First-principles data

When Al1 La1 O6 Sc1 Y1 [I-4] is calculated with PBEsol, the energy of mixing from LaYAl2O6 and LaYSc2O6 in the I-42m structure is -1.853 meV/atom.